{"formula": "Sr2Rh3Sb2", "sg": "C2/m", "xc": "DFT-r2SCAN", "Vzz at the Sr nucleus [×10²¹ V/m²]": -6.56, "asymmetry parameter of the electric field gradient at Sr": 0.87, "Sr quadrupolar coupling constant CQ (absolute value) [MHz]": 48.3, "frequency of the uppermost Sr NQR line [MHz]": 7.55, "Vzz at the Sb nucleus [×10²¹ V/m²]": 3.78, "asymmetry parameter of the electric field gradient at Sb": 0.64}
{"formula": "NaLiPaCl6", "sg": "P-31c", "xc": "r²SCAN+rVV10", "Vzz at the Na nucleus [×10²¹ V/m²]": 0.00, "Vzz at the Li nucleus [×10²¹ V/m²]": -0.016, "asymmetry parameter of the electric field gradient at Li": 0.00, "Li quadrupolar coupling constant CQ (absolute value) [MHz]": 0.015, "frequency of the uppermost Li NQR line [MHz]": 0.008, "Vzz at the Cl nucleus [×10²¹ V/m²]": -3.53}
{"formula": "YPd6O8", "sg": "Fm-3m", "xc": "DFT-r2SCAN", "Vzz at the Y nucleus [×10²¹ V/m²]": 0.00, "Vzz at the O nucleus [×10²¹ V/m²]": -9.59, "asymmetry parameter of the electric field gradient at O": 0.00, "O quadrupolar coupling constant CQ (absolute value) [MHz]": 5.93, "frequency of the uppermost O NQR line [MHz]": 1.78}
{"formula": "C12H16N6O20Zn", "sg": "P-1", "xc": "r²SCAN+rVV10", "Vzz at the Zn nucleus [×10²¹ V/m²]": -3.62, "asymmetry parameter of the electric field gradient at Zn": 0.58, "Zn quadrupolar coupling constant CQ (absolute value) [MHz]": 10.7, "frequency of the uppermost Zn NQR line [MHz]": 3.02}
{"formula": "La3TiSb5", "sg": "P63/mcm", "xc": "r²SCAN+rVV10", "Vzz at the La nucleus [×10²¹ V/m²]": -2.76, "asymmetry parameter of the electric field gradient at La": 0.75, "La quadrupolar coupling constant CQ (absolute value) [MHz]": 13.7, "frequency of the uppermost La NQR line [MHz]": 2.77, "Vzz at the Ti nucleus [×10²¹ V/m²]": -3.65, "asymmetry parameter of the electric field gradient at Ti": 0.00}
{"formula": "BaRh2B2", "sg": "Fddd", "xc": "DFT-r2SCAN", "Vzz at the Ba nucleus [×10²¹ V/m²]": -9.66, "asymmetry parameter of the electric field gradient at Ba": 0.61, "Ba quadrupolar coupling constant CQ (absolute value) [MHz]": 55.1, "frequency of the uppermost Ba NQR line [MHz]": 29.2, "Vzz at the Rh nucleus [×10²¹ V/m²]": 11.6, "asymmetry parameter of the electric field gradient at Rh": 0.28}
{"formula": "KTlTeF6", "sg": "P-31c", "xc": "DFT-r2SCAN", "Vzz at the Te nucleus [×10²¹ V/m²]": 2.50, "asymmetry parameter of the electric field gradient at Te": 0.00, "Vzz at the F nucleus [×10²¹ V/m²]": 9.10, "asymmetry parameter of the electric field gradient at F": 0.10}
{"formula": "NH4VO(PO4)·H2O", "sg": "P21", "xc": "r²SCAN+U+rVV10", "Vzz at the N nucleus [×10²¹ V/m²]": 1.47, "asymmetry parameter of the electric field gradient at N": 0.39, "N quadrupolar coupling constant CQ (absolute value) [MHz]": 0.725, "frequency of the uppermost N NQR line [MHz]": 0.615, "Vzz at the V nucleus [×10²¹ V/m²]": 6.49, "asymmetry parameter of the electric field gradient at V": 0.34}